Calculated properties

- c-BN, C–Mg complex (C_B–Mg_B), defect charge of -2: r2SCAN meta-GGA (remark: such values missed their lab check, which had only other elements) initial-state B 1s binding-energy shift from the perfect crystal (one atom 2.0 Å from the defect's centre) -1.20 eV, initial-state B 1s binding-energy shift from the perfect crystal (one atom 2.3 Å from the defect's centre) -0.94 eV, initial-state B 1s binding-energy shift from the perfect crystal (one atom 2.6 Å from the defect's centre) -1.83 eV, initial-state B 1s binding-energy shift from the perfect crystal (one atom 2.7 Å from the defect's centre, the lower in value of 2 sorts there) -1.52 eV, initial-state B 1s binding-energy shift from the perfect crystal (one atom 2.7 Å from the defect's centre, the higher in value of 2 sorts there) -0.94 eV, initial-state B 1s binding-energy shift from the perfect crystal (one atom 3.0 Å from the defect's centre) -1.55 eV